{"formula": "RbGaAl2As2Te2", "sg": "I-4m2", "xc": "HSE06+D3", "formation enthalpy [eV atom⁻¹]": -0.67}
{"formula": "GaAlS₃", "sg": "P31c", "xc": "r²SCAN+rVV10", "formation enthalpy [eV atom⁻¹]": -1.02}
{"formula": "Tl₂Ag₇Zn₁₆Al₇Te₃₂", "sg": "Cmm2", "xc": "HSEsol", "formation enthalpy [eV atom⁻¹]": -0.48}
{"formula": "Ca2Zr3Ge4", "sg": "Pnma", "xc": "r2SCAN", "formation enthalpy [eV atom⁻¹]": -0.78}
{"formula": "ordered K₀.₂₅Na₀.₇₅SnOF₃", "sg": "Pmc2₁", "xc": "HSE06", "formation enthalpy [eV atom⁻¹]": -2.45}
{"formula": "Ti₂Mo₄Ga", "sg": "Pnma", "case": "spin-unpolarized", "xc": "r2SCAN", "formation enthalpy [eV atom⁻¹]": -0.07}
{"formula": "Pb6Zr15N10", "sg": "P-3m1", "xc": "r2SCAN", "formation enthalpy [eV atom⁻¹]": -1.31}
{"formula": "MnP-type vanadium monosulfide", "xc": "BEEF-vdW", "formation enthalpy [eV atom⁻¹]": -0.86, "expt.": "VS (B8, P63/mmc): formation enthalpy -188 kJ/mol (298 K)"}